First-principles data

MACE-MPA-0 (machine-learned potential) predicts that Ga2ScBN4 in P-6m2 (remark: doubtful: it includes the strain energy of another functional's geometry) has a formation energy of 0.1 eV per atom.

PBE+U predicts that orthorhombic Cd2MnV2O8 in Cmce has a lattice constant a of 6.492 Å, a lattice constant b of 12.41 Å and a lattice constant c of 8.773 Å.

PBE0 gives monoclinic GeSiN2O in Cm ((001) plane strained biaxially by -2.4%) a computed band gap of 6.4 eV.

PBEsol predicts that orthorhombic NiCo2B in Pnma ((001) plane strained biaxially by +1.5%) has a volume of 9 Å³ per atom.